{"compound": "decomposition of adsorbed Hf(NH3)Br3 to adsorbed HfBr3 and adsorbed NH3 on Hf/N-terminated HfN(100)", "method": "harmonic transition-state theory on rev-vdW-DF2", "remark": "this method missed its lab check on barriers", "log10 of the forward rate constant in s⁻¹ (200 °C)": 5.2, "log10 of the forward rate constant in s⁻¹ (300 °C)": 6.5, "log10 of the forward rate constant in s⁻¹ (400 °C)": 7.5}
{"compound": "the second intermediate in the aqueous cleavage of the Si-N bond of Si(NH2)(OH)2-N(SiH3)2 (a cluster model of silicon nitride) by H2PO4⁻", "system": "3 further explicit waters, etchant at 1 mol/L, associative path; at this point: adduct", "method": "ωB97M-V/SMD//B3LYP-D4", "Si-N Wiberg bond order (bond to the leaving group)": 0.40, "intrinsic atomic orbital charge on the central Si [e]": 1.84, "intrinsic atomic orbital charge on the leaving N [e]": -1.11}
{"compound": "cyclo[C(CH3)(NCH3)N(CH3)SiH2] adsorbed on Ni/Si-terminated NiSi(010) (axes b < a < c)", "method": "rev-vdW-DF2", "remark": "a bond is so stretched that an adsorbate may be little more than its pieces; some starts fell apart, so it may be short-lived", "shortest bond from adsorbate N to surface Si [Å]": 1.93, "shortest bond from adsorbate C to surface Ni [Å]": 2.10, "shortest bond from adsorbate Si to surface Ni [Å]": 2.26, "shortest bond from adsorbate H to surface Ni [Å]": 1.65, "longest C-N bond length within the adsorbate [Å]": 1.56, "C-C bond length within the adsorbate [Å]": 1.51}
{"compound": "C", "space_group": "Fd-3m", "system": "Al on C's site next to B on C's site, charge +1, spin 1/2, about Cs symmetry, nucleus: C with 4 C at 1.50 to 1.55 Å, 1.5 Å from the atom with the most spin", "method": "HSE06 hybrid DFT", "remark": "probably depends on the cell's size", "principal ¹³C hyperfine value (smallest in size) [MHz]": -3.70, "principal ¹³C hyperfine value (middle in size) [MHz]": -10.8, "principal ¹³C hyperfine value (largest in size) [MHz]": -11.7, "core-polarization part of the isotropic ¹³C hyperfine coupling [MHz]": -1.55}
{"compound": "α-cristobalite SiO2(101) surface with 4.9 single silanol groups per nm²", "system": "band of the rock of CH3 bonded to N (the highest in wavenumber of 3 such; 3 modes per cell) at the reacting site after the step O-H* + Mo(NMe2)4 → O-Mo(NMe2)3* + HNMe2, supercell cross-section 1.6 nm²", "method": "r²SCAN+rVV10", "remark": "such values missed their lab check in r2SCAN+rVV10; the product may have lower forms", "harmonic wavenumber of the band's lowest mode [cm-1]": 1249, "harmonic wavenumber of the band's highest mode [cm-1]": 1262}
{"compound": "elementary step CH3CH(CH3)OH* → CH3CH(CH2)OH* + H* on C6H6-covered Mo(110) with 1.7 preadsorbed C6H6 per nm²", "system": "cell cross-section 1.75 nm^2", "method": "r²SCAN+rVV10//rev-vdW-DF2", "remark": "the same calculation in rev-vdW-DF2 missed its lab check on clean surfaces' barriers", "activation barrier from the adsorbed reactant [eV]": 1.01}
{"compound": "amorphous ternary oxide containing indium and gallium in a mole ratio of 1 to 5", "system": "Ga atom (bonded to 4 O; to 5 O without the defect; 2.90 Å from the defect) at interstitial H (charge -1; as H on metal; nearest metals In at 1.7 Å, Ga at 2.3 Å, Ga at 2.7 Å, Ga at 2.9 Å and Ga at 3.0 Å)", "method": "r2SCAN meta-GGA", "remark": "such values missed their lab check; a learned potential made the glass; usually not the lowest form at this charge; includes a lasting rearrangement of the glass", "quadrupole coupling C_Q of ⁷¹Ga [MHz]": -16.4, "field-gradient asymmetry η": 0.38}
{"compound": "diffusion of the interstitial C along the Σ5 (310)[001] symmetric tilt grain boundary in θ-CuAl2", "method": "RPBE", "remark": "not checked against measurements; some host atoms leave their sites in the lowest form", "segregation energy from the same defect in bulk CuAl2 (negative if bound) [eV]": -0.23}
{"compound": "an O dangling bond (backed by two Hf) near the interface of amorphous HfO2 on monolayer MoS2", "system": "1.4 Å into the amorphous HfO2 from interface 2", "method": "HISS", "remark": "one site in one model; the same calculation in HSE06 missed its lab check", "transition level above valence band of monolayer MoS2 (+1/0) [eV]": 0.33, "transition level above valence band of monolayer MoS2 (0/-1) [eV]": 0.52}
{"compound": "Al–N bond breaking in AlF2(H2O)-NHAl(OH)2(H2O) (AlN model cluster) by H2O2(aq) with its O–O bond retained", "system": "3 additional explicit H₂O, etchant at 1 mol L⁻¹, path starting with binding of the new group at the metal center", "method": "LC-ωPBE-D3(BJ)/SMD//B3LYP-D4", "remark": "this method missed its lab check; includes the metal's uptake of water; the metal may hold too few waters; forms with a further bridge, which can be much lower, were left out", "Gibbs energy of the reactant complex relative to the separated reactants (25 °C) [kJ/mol]": -15.8, "Gibbs energy of the first transition state relative to the separated reactants (Al-O forms, 25 °C) [kJ/mol]": 16.5, "Gibbs energy of the intermediate relative to the separated reactants (with the bond whole and a new group other than water on the metal, 25 °C) [kJ/mol]": -8.2, "Gibbs energy of the second transition state relative to the separated reactants (Al-N breaks and H transfer, 25 °C) [kJ/mol]": 48.8, "Gibbs energy of the product complex relative to the separated reactants (25 °C) [kJ/mol]": -46.5}
{"compound": "V_O near the SiO2/4H-SiC interface, polar (0001) and (000-1) faces", "system": "5.6 Å into the amorphous SiO2 from interface 2, the C face, (000-1), of 4H-SiC against SiO2, total charge 0, reaction: Si-Si + a free H atom → Si• + H-Si, or a bridge of H", "method": "LC-ωPBE", "remark": "one path at one site in one model; not checked against measurements", "energy of the initial state relative to the neutral site alone and a free H atom [eV]": 0.05, "energy of the transition state relative to the neutral site alone and a free H atom [eV]": 0.22, "energy of the final state relative to the neutral site alone and a free H atom [eV]": -1.05}
{"compound": "β-Si3N4(0001) with 6.0 NH2/nm² and 6.0 NH/nm²", "system": "band of the symmetric N-H stretch of NH2 bonded to Si (one mode per cell) at the reacting site after the step N-HfCl(NH2)2* + NH3 → N-Hf(NH2)3* + HCl (earlier: HfCl4 binds at N-H and loses Cl as HCl, then NH3 replaces the grafted group's Cl with NH2, releasing HCl (twice)), supercell cross-section 1.5 nm²", "method": "DFT (PBEsol)", "remark": "the product may have lower forms", "mean length of the stretching bonds [Å]": 1.025}
{"compound": "a-In–Ga–Zn–O with cation ratio In:Ga:Zn = 1:4:1", "system": "O atom (neighbours Ga at 1.88 Å (which has 4 O), Zn at 1.95 Å (3 O), In at 2.16 Å (5 O); 2.08 Å from the defect) at an O vacancy holding one H (charge -1; as H on metal; the missing O was bonded to 1 In, 1 Ga and 1 Zn; nearest metals Ga at 1.7 Å, In at 2.0 Å, Zn at 2.2 Å, Ga at 3.2 Å and Ga at 3.7 Å)", "method": "r²SCAN ΔSCF", "remark": "not checked against measurements; a learned potential made the glass; metals trap two of the electrons, and in HSE06 such forms are almost never as stable as charge +1; without the cell's charged background, about 0.2 eV higher per unit of positive charge", "core-level O 1s binding-energy shift (relative to its element's mean in the defect-free film) [eV]": -0.72}
{"compound": "α-Al2O3", "system": "Cl_O–Cl_O, ground-state configuration in each charge state", "method": "HSE06 hybrid DFT", "remark": "not checked against measurements", "transition level above the valence band top at a hydrostatic volume change of -1.5% (+2/0) [eV]": 7.179, "transition level above the valence band top at a hydrostatic volume change of +1.5% (+2/0) [eV]": 7.011, "transition level above the valence band top at -2% biaxial strain in the (001) plane (+2/0) [eV]": 7.371, "transition level above the valence band top at +2% biaxial strain in the (001) plane (+2/0) [eV]": 6.577, "transition level above the valence band top at -1% strain under uniaxial stress along [100] in the most favourable orientation (+2/0) [eV]": 7.141, "transition level above the valence band top at +1% strain under uniaxial stress along [100] in the most favourable orientation (+2/0) [eV]": 7.007}
{"compound": "gaseous Pt(OH)(dmap)", "system": "name: (1-dimethylamino-2-propoxo)(hydroxo)platinum", "method": "ωB97M-V//ωB97X-D3(BJ)", "remark": "not checked against measurements; spin-contaminated; lacks the spin-orbit correction", "anion vertical detachment energy [eV]": 1.89}
{"compound": "ordered Hf0.5Zr0.5O2", "space_group": "Pc", "system": "Al_Zr–F_O, polar orthorhombic phase, Hf and Zr in alternate (001) planes, charge -1, spin 1/2, on the O site with 1 Hf and 2 Zr at a mean 2.11 Å, about C1 symmetry, nucleus: Zr with 7 O at 2.06 to 2.29 Å, 3.49 Å from the atom with the most spin", "method": "r²SCAN on HSE06 geometries", "net spin on the atom (in its Voronoi cell) [electrons]": 0.065}